Simulation summary

| formula | symmetry | functional | result |
|---|---|---|---|
| La4MgSn12 | Im-3m | r2SCAN meta-GGA | interband ε2 (3 eV) 13; interband ε2 (5 eV) 7.0 |
| In8Ga6Sn | R-3 | r2SCAN meta-GGA | interband ε2 (0.5 eV) 214; interband ε2 (0.75 eV) 134; interband ε2 (1 eV) 95; interband ε2 (1.25 eV) 64; interband ε2 (1.5 eV) 47; interband ε2 (2 eV) 23 |